DFT results

With r²SCAN+rVV10, we obtain for the (0 1 1) Ti2VO6 surface (space group C2/m) a surface energy per unit area of 0.87 J/m². Calculations on TaGe (space group P213) with DFT (r2SCAN) yield a lowest formation energy of an AB + BA antisite defect pair of 3.41 eV. With r²SCAN+rVV10, we obtain for Bi2In13Se21 (space group R-3) an E_form of -0.60 eV per atom. Calculations on the (0 1 0) PaNi surface (space group Cmcm) (NSP calculation) with DFT (r2SCAN) yield a work function of 2.36 eV. With DFT (r2SCAN), we obtain for the (110) surface of Pd5Tl3 (space group C2/c) a surface energy per unit area of 1.00 J/m². Calculations on aluminum incorporated on the titanium sublattice (Al_Ti) in Ti3O3N2 (space group Cmcm) with the study of a defect (r²SCAN, against HSE06's band edges) yield an energy of formation of the defect with the Fermi energy at the gap centre, in the growth limit that favours it of 1.46 eV. Calculations on ThCr2Si2-type YIr2Si2 with DFT (r2SCAN) yield a mean energy for a set of vacant lattice sites of 1.96 eV. Calculations on Ag2MgI4 (space group I-4) (ion: Mn2+) with r²SCAN+U, scaled to measurement yield a r²SCAN+U emission energy Eem of Mn²⁺ of 2.27 eV. Calculations on the (1 0 4) Zr16N17 surface (space group P-1) with DFT (r2SCAN) (remark: on (104), with the saddle 0.86 eV below the gas) yield a kinetic barrier to dissociative adsorption of H2O gas with the r2SCAN meta-GGA of 0.00 eV. With hybrid DFT (HSE06), we obtain for La2IrO6 (space group P212121) a calculated minimum vertical gap between the valence and conduction bands of 2.17 eV. Calculations on CuAg5 (space group C2/m) (pH: 0) with DFT (r2SCAN) yield a potential for electrochemical adsorption of hydrogen at the r2SCAN level of -0.10 V, a hydrogen electrosorption valency γ (r²SCAN meta-GGA) of 0.90, a r²SCAN electrosorption potential of OH of 0.11 V and a r²SCAN electrosorption valence of adsorbed OH of -1.2. Calculations on ordered Zr0.75Ti0.25C (space group R-3m) with DFT (r2SCAN) yield a volume per atom of 12.4 Å3/atom. Calculations on sulvanite Cu3VS4 with DFT (r2SCAN) yield a volumetric mass density of 3.95 g/cm^3, a decomposition energy (negative if stable) of -122 meV atom⁻¹ and a cohesive energy per atom of 4.24 eV per atom. As measured, it has a density of 4 g/cm³ (sulvanite, specific gravity, natural mineral). Calculations on ScTi3Sn7SbO16 (space group P2/m) with DFT (r2SCAN) yield a shear modulus G of 20 GPa and a tensile modulus of 54 GPa. With DFT (r2SCAN), we obtain for FeNiSi (space group Pnma) a volume per atom of 11.1 Å3/atom. With DFT-PBEsol, we obtain for PbCu16Be7Ge8Te32 (space group P-4) a volume per atom of 25.6 Å3/atom. With DFT (r2SCAN), we obtain for the (1 3 0) CaNb2O4 surface (space group Cmcm) a work function of 2.37 eV. With DFT (LDA), we obtain for the (21-31) Sc6RuTe2 surface (space group P-62m) a surface energy per unit area of 1.31 J/m². Calculations on PbInGe4N7 (space group P31c) with DFT (r2SCAN) yield a hydrogenic donor ionization energy ED of 3.6 meV, an aB* of a hydrogen-like donor of 55.8 angstrom and an effective static dielectric constant seen by a point charge of 36.6. Calculations on Na2Y2Cd3 (space group I4/mmm) with r²SCAN+rVV10 yield a magnetization M of 0.00 μB/atom. Calculations on PbTiI6 (space group P-3m1) with r²SCAN+rVV10 yield an E_form of -0.79 eV per atom. With DFT (r2SCAN), we obtain for cobalt digermanide (CoGe2) (space group Fm-3m) a bulk modulus B of 140 GPa. Calculations on ZnBeTe2 (space group I-42d) with DFT (r2SCAN) yield a shear modulus G of 33 GPa and a tensile modulus of 82 GPa. Calculations on In4TiO4 (space group I-4) with r²SCAN+rVV10 yield an E_form of -1.60 eV per atom.